Computed values

We ran RPBE on Na2LiSc3S6 (P2/m) (at 5 GPa) and found that its calculated Eg is 0.0 eV.
When Co3 Ir1 (P4/mmm, No. 123) (in the Co₃Cu lattice) is calculated with PBE, the calculated Eg is 0.0 eV.